DFT results

## gas-phase reaction TaCl4(acac) → TaCl3(acac) + Cl, acac: acetylacetonato
ωB97M-V//PBE0-D3(BJ) results
bond-breaking enthalpy at 298 K: 377.0 kJ/mol
G(products) − G(reactants) at 298 K and 1 bar: 336 kJ/mol
G(products) − G(reactants) at 500 K and 1 bar: 306 kJ/mol
G(products) − G(reactants) at 700 K and 1 bar: 277 kJ/mol

## gas-phase reaction Sc(OH)3 → Sc(OH)2 + OH
ωB97M(2)//PBE0-D3(BJ) results
remark: not checked against measurements
bond-breaking enthalpy at 298 K: 522.3 kJ/mol